HfO2 (Pca21), Y on Hf's site next to Zr on Hf's site, charge +1, spin 1, about C1 symmetry, nucleus: Hf with 7 O at 2.05 to 2.21 Å, 4.2 Å from the atom with the most spin; DFT-HSE06 (remark: the electron may be partly the host's own; the isotropic part lacks core polarization); ¹⁷⁷Hf Fermi contact hyperfine interaction: -11.2 MHz; axial part (A∥ − A$_{iso}$)/2 of the ¹⁷⁷Hf hyperfine tensor: 0.36 MHz
hafnium zirconate (Pc, No. 7), (Y$_{\mathrm{Hf}}$–La$_{\mathrm{Hf}}$) defect complex, polar orthorhombic phase, Hf and Zr in alternate (001) planes, charge -1, spin 1/2, about C1 symmetry, nucleus: Hf with 7 O at 2.05 to 2.19 Å, 3.12 Å from the atom with the most spin; DD-PBE0 on HSE06 geometries (remark: this charge is never the stable one; the isotropic part lacks core polarization); ¹⁷⁷Hf Fermi contact hyperfine interaction: -7.62 MHz; axial part (A∥ − A$_{iso}$)/2 of the ¹⁷⁷Hf hyperfine tensor: -0.26 MHz